Calculations on Zn2CaP2 in P-3m1 with HSE06+SOC yield a undoped Seebeck coefficient (900 K) of -155 μV/K.
With r²SCAN+SOC, we obtain for ZrPdGe in Pnma (remark: The undoped crystal's own electrons and holes change the coefficient by 10 μV/K or more up to 10²⁰ per cm³ at 300 K, up to 10²¹ at 600 K and up to 10²¹ at 900 K, and the second set's often at heavier doping and lower temperature too. Those values, of which some even have their sign reversed, hang on the overlap, and on giving electrons and holes the same relaxation time. HSE06 gives these bands no gap) a undoped Seebeck coefficient (a, 300 K) of 25 μV/K, a undoped Seebeck coefficient (a, 600 K) of 43 μV/K, a undoped Seebeck coefficient (a, 900 K) of 34 μV/K, a undoped Seebeck coefficient (b, 300 K) of -37 μV/K, a undoped Seebeck coefficient (b, 600 K) of -40 μV/K and a undoped Seebeck coefficient (b, 900 K) of -32 μV/K.